Q: What does HSE03 give for Li2PbGeS3Se (Cm)?
A: The calculated lowest direct bandgap is 2.879 eV.

Task: estimate the HSE06 result for a RbLiCd3O4(010) slab (No. 8) (5.5 Å thick film).
Answer: calculated lowest direct bandgap 2.082 eV

Task: estimate the HSE06 result for a (100)-oriented film of K2MgGeSe4 (about 12 Å thick, orientation given in the ordered crystal's axes, with sulfur in place of the outermost selenium).
Answer: calculated band-gap energy 3.4 eV

Q: What does rev-vdW-DF2 give for Pb_In in MgPd3In3 (No. 166) (substituted fraction x = 1/12) (remark: doubtful: it includes the strain energy of another functional's geometry)?
A: The energy of substitution is 0.9 eV.

Task: estimate the r²SCAN result for the (100) surface of CaAg2GaS4 (I-42m) (6.8 Å film).
Answer: surface energy γ 0.4 J/m²

Task: estimate the r²SCAN result for a Ba2TiMnSe6(10-10) slab (No. 164) (12.0 Å thick film) (remark: not the ground state).
Answer: total magnetic moment per atom 0.3 μB/atom

Q: What does r2SCAN+D3(BJ)-ATM give for Li_i[0] in MgLu2TiO6 (No. 14) (calculated in a cell of 40 atoms)?
A: The total spin magnetic moment of the cell is 1 μ_B and the largest local spin magnetic moment μ_spin is 0.503 μ_B.

Q: What does HSE06 give for v_Pd[0] in Ir2PdZn4 (No. 139) (calculated in a cell of 28 atoms)?
A: The mean density of states in a window of roughly ±0.4 eV centred on E_F is 0.204 states/eV per atom.

Task: estimate the r²SCAN result for a RbTl2F7(100) slab (No. 65) (6.9 Å thick film).
Answer: E_vac − E_CBM 6.0 eV

Q: What does HISS+SOC give for Ga3AlN2As2 (No. 8)?
A: The calculated band-gap energy is 0.0 eV.

Task: estimate the r²SCAN result for a CuPt-ordered InGaSb2(11-20) slab (No. 160) (4.5 Å thick film).
Answer: E_vac − E_CBM 3.8 eV

Q: What does optB88-vdW give for the (100) surface of Co3Ga2Ge2 (Immm) (3.9 Å film)?
A: The mean density of states in a window of roughly ±0.2 eV centred on E_F is 0.788 states/eV per atom.

Q: What does PBEsol give for PtPd4Ni4 (No. 139)?
A: The mean density of states in a window of roughly ±0.4 eV centred on E_F is 1.476 states/eV per atom, the spin polarisation of the electronic states near the Fermi level is -49.88 % and the largest local spin magnetic moment μ_spin is 0.802 μ_B.

Q: What does PBEsol give for Nb4Co6GaGe (P-6m2)?
A: The cell volume per atom is 13 Å³/atom.

Q: What does r²SCAN give for the (11-20) surface of TbPtP (P-6m2) (4.1 Å film)?
A: The total magnetic moment per atom is 2.0 μB/atom.

Q: What does LDA give for Zr4AlC2Sb (No. 187) (remark: doubtful: it includes the strain energy of another functional's geometry)?
A: The ΔH_f is -0.8 eV/atom.

Task: estimate the r²SCAN result for a Ti2Cu3Al(010) slab (No. 65) (6.3 Å thick film).
Answer: mean density of states in a window of roughly ±0.2 eV centred on E_F 0.724 states/eV per atom, spin polarisation of the electronic states near the Fermi level 14.32 % and largest local spin magnetic moment μ_spin 0.593 μ_B

Task: estimate the rev-vdW-DF2 result for a 2D sheet of HfZr3Se8 (No. 166) (3L).
Answer: VBM depth below vacuum 5.8 eV

Task: estimate the BLYP result for PdAu3Cu2In3 (P-62m).
Answer: mean density of states in a window of roughly ±0.2 eV centred on E_F 0.343 states/eV per atom

Task: estimate the HSE06 result for the (100) surface of RhPt2B (Pmmn) (6.9 Å film).
Answer: calculated band-gap energy 0.0 eV

Task: estimate the BEEF-vdW result for InGa2As3 (C2221) (remark: doubtful: the gap is so narrow that the bands may be crossed or inverted).
Answer: calculated lowest direct bandgap 0.098 eV

Task: estimate the r²SCAN result for Y_Zn (site 2 of 3) in CdZn3O4 (No. 6) (substituted fraction x = 1/12).
Answer: lattice constant a 5.429 Å, lattice constant b 3.346 Å, c-axis lattice parameter 5.876 Å, mean dopant-site bond length (CN = 4) 2.139 Å and lattice volume change on a per-atom basis 3.301 %

Task: estimate the PBEsol result for a HgZn4SeTe4(010) slab (No. 8) (4.3 Å thick film).
Answer: surface energy γ 0.2 J/m²

Task: estimate the HSE06 result for Cu_i[0] in ScIn2S4 (No. 74) (28-atom supercell, elemental reference states) (remark: doubtful: it includes the strain energy of another functional's geometry).
Answer: energy of formation -0.2 eV

Task: estimate the PBEsol result for La2PdRh (No. 6).
Answer: cell volume per atom 24 Å³/atom

Q: What does r2SCAN+SOC give for a BaCaZn(110) slab (No. 123) (10.9 Å thick film) (remark: doubtful: it includes the strain energy of another functional's geometry)?
A: The surface energy γ is 0.4 J/m².

Q: What does r²SCAN give for a La2Cu2O5(100) slab (No. 55) (8.1 Å thick film)?
A: The E_vac − E_F is 3.4 eV.

Task: estimate the HSE06 result for Bi_S (site 3 of 3) in CdZn3S3Te (No. 8) (substituted fraction x = 1/12).
Answer: calculated widest gap in the density of states around E_F 0.777 eV and calculated energy of the lowest unoccupied state relative to the highest occupied state 0.000 eV

Task: estimate the PET-OMat-S+D3(BJ) (machine-learned potential) result for Li_i[0] in Sc2Br2Cl (No. 12) (30-atom supercell, elemental reference states).
Answer: energy of formation -0.8 eV

Q: What does HSE06 give for Ga_Pb (site 2 of 2) in Pb6Se5 (No. 12) (substituted fraction x = 1/18) (remark: doubtful: it includes the strain energy of another functional's geometry)?
A: The energy of substitution is 0.4 eV.

Task: estimate the PBEsol result for a Ti3CrRu4(110) slab (No. 123) (6.4 Å thick film).
Answer: surface energy γ 2.8 J/m²

Q: What does HSE06 give for Si substituting for P (site 2 of 2) in Al7P6Sb (R3) (1 in 24)?
A: The calculated widest gap in the density of states around E_F is 1.542 eV and the calculated energy of the lowest unoccupied state relative to the highest occupied state is 0.000 eV.